formula, system, theory, remark, net spin within the atom's Voronoi cell [electrons]
A-type lanthanum(III) oxide, "F–Zr defect pair (F_O–Zr_La), charge -1, spin 1/2, on the O site with 6 La at a mean 2.73 Å, about C1 symmetry, nucleus: F with 5 La at 2.61 to 2.93 Å and 2 O at 2.94 to 2.98 Å, part of the defect, 2.77 Å from the atom with the most spin", HSE, the cell is far too small for this state, 0.001